Calculated properties

Compound, Space group, System, Method, Remark, Result
bare monoclinic WO3(001), -, "ordered monolayer of the amine C10H6F17N (R-NH2 → RNH2*, R = 1H,1H,2H,2H-perfluorodecyl)", BEEF-vdW on rev-vdW-DF2 geometries, "not checked against measurements; a small difference, which magnifies errors", differential reaction energy per molecule from 1.84 to 3.69 molecules/nm² (negative = favorable) -2.1 eV
gaseous NiCl2(py), -, name: dichloro(pyridine)nickel, ωB97X-D3(BJ), -, distance from central Ni to ligand Cl 2.147 Å; interatomic distance d(Ni-N) 2.021 Å; angle subtended at Ni by two Cl atoms 152 °; θ_Cl-Ni-N 104 °
InGaZnO4 in the amorphous state, -, "O atom (bonded to 1 In, 1 Ga and 2 Zn; to 1 Ga and 2 Zn without the defect; 3.61 Å from the defect) at interstitial H (charge -1; as a hydroxyl; nearest metals Ga at 2.3 Å, Ga at 2.5 Å, Zn at 2.8 Å, In at 2.9 Å and In at 3.0 Å)", HSE06 on r2SCAN geometries, "such values missed their lab check; a learned potential made the glass; it may ionize in a larger cell; metals trap two of the electrons, and in HSE06 such forms are almost never as stable as charge +1; includes a lasting rearrangement of the glass; the sign means little, as η is near 1", ¹⁷O NMR quadrupolar coupling parameter C_Q 2.06 MHz
the 180° domain wall on (010) in polar orthorhombic (Pca21) ZrO2, -, "with the tetragonal pattern kept and the polar layers shifted by half a cell, strained across the polar axis by 0% along a and -3% along b", r2SCAN+rVV10, not checked against measurements, "domain wall energy 368.2 mJ/m²; barrier for the whole wall to move one step, with oxygen staying in its cation tetrahedron 69.8 mJ/m²; electric field at which the rigid-wall migration barrier vanishes at 0 K, with oxygen staying inside its cation tetrahedron 3.3 MV/cm; change in polarization across the wall, with oxygen staying in its cation tetrahedron 120.8 μC/cm²; expansion perpendicular to the domain wall 13 pm"
the gas-phase dissociative ionization e⁻ + Cu(acac)(CO) → Cu(acac)⁺ + CO + 2 e⁻, -, acac: acetylacetonato, B2GP-PLYP-D3(BJ)//ωB97X-D3(BJ), not checked against measurements; the double hybrid and the other functionals disagree, thermodynamic energy threshold E_thr at 0 K 10.13 eV
trigonal SiO2, P3_121, "alpha-quartz lattice, isotropic in-plane tensile strain on (10-10), stress-free in the perpendicular direction", RPBE, -, average biaxial true stress at 18.5% equibiaxial strain 29.3 GPa
"wurtzite AlN alloyed with Mg and Zr at 16.7% and 16.7% of the cation sites, respectively", -, "film orientation (0001), 0% biaxial strain, single quasi-random Al32Mg8Zr8N48 supercell, mono-domain", r2SCAN+rVV10, -, e33 (clamped-ion) -0.48 C/m2; internal-strain contribution to the piezoelectric constant e33 2.84 C/m2; C33 (clamped-ion) 388 GPa
4H-SiC, P63mc, "Mn on Si's site, 4H polytype, charge -1, spin 2, on the quasi-cubic site of Si, about Cs symmetry, nucleus: Si with 4 C at 1.87 to 1.90 Å, 3.05 Å from the atom with the most spin", r2SCAN on HSE06 geometries, the isotropic part lacks core polarization, Si-29 contact hyperfine constant -6.72 MHz; A_dip(²⁹Si) (A∥ = A_iso + 2A_dip) -0.79 MHz
TMSCl adsorbed on the clean Ni(111) surface, -, "molecular adsorbate, areal density 1.20 nm⁻²", rev-vdW-DF2, -, shortest bond length between an Cl atom of the adsorbate and an Ni atom of the surface 2.44 Å
rhombohedral LiTaO3, R3c, "LiNbO3-type structure, in hydrostatic tension", DFT (r2SCAN), -, deformation energy at mean linear strain εm = 0.8% 2.0 meV atom⁻¹; deformation energy at mean linear strain εm = 2% 13.2 meV atom⁻¹; deformation energy at mean linear strain εm = 4% 48.5 meV atom⁻¹; deformation energy at mean linear strain εm = 4.5% 59.4 meV atom⁻¹; deformation energy at mean linear strain εm = 5% 70.8 meV atom⁻¹; deformation energy at mean linear strain εm = 5.4% 79.5 meV atom⁻¹
gas-phase dissociation CrCp2⁺ → CrCp⁺ + Cp, -, -, ωB97M-V//ωB97X-D3(BJ), not checked against measurements, E_diss at 0 K 4.65 eV
amorphous In-Ga-Zn oxide (In:Ga:Zn = 4:2:3), -, "O atom (neighbours Zn at 1.90 Å (which has 4 O), Zn at 1.92 Å (4 O), Zn at 2.00 Å (4 O), Zn at 2.01 Å (5 O)), defect-free, quenched sample 1, 1 eV broadening, energy scale calibrated to ZnO's measured peak", LAK with a full core hole on r2SCAN geometries, such values missed their lab check; a learned potential made the glass, rising-edge energy at 0.25 Mb in the O K-edge absorption spectrum 532.33 eV; centroid energy of the O K-edge absorption spectrum between 528 and 548 eV 538.79 eV; O K-edge XANES peak energy (peak 1 of 3) 534.5 eV; O K-edge XAS peak position (peak 2 of 3) 535.8 eV; O K-edge photoabsorption peak location (no. 3 of 3) 543.5 eV
gas-phase silylation reaction WBr5 + Si2H6 → W(SiH3)Br4 + SiH3Br, -, -, r2SCAN-D4//ωB97X-D3(BJ), not checked against measurements; strong spin-orbit coupling is left out, enthalpy of reaction at 298 K -5.3 kJ/mol
Al(100) + 3.1 Cl/nm² (adsorbed on the bare surface), -, "reaction HCl(g) → Cl(surface) + 1/2 H2(g), periodic surface cell, 1.27 nm² in area", r2SCAN+rVV10, "this method missed its lab check; a rebuilt layer, which a real surface needn't reach", "integral reaction energy at this coverage, averaged from zero coverage -1.40 eV"
zinc blende GaN co-doped with 8.33% Zn and 4.17% Nb on the cation sites, -, "unstressed, disorder represented by a single Ga42Zn4Nb2N48 quasirandom cell", DFT (r2SCAN), not checked against measurements, cell length a 4.524 Å
the Ir adatom on fcc Ir(331), -, "in a larger cell of 180 sites, ideal cut", RPBE, the same calculation in r2SCAN missed its lab check, migration energy barrier in the [-110] direction 0.97 eV; migration barrier perpendicular to [-110] 1.36 eV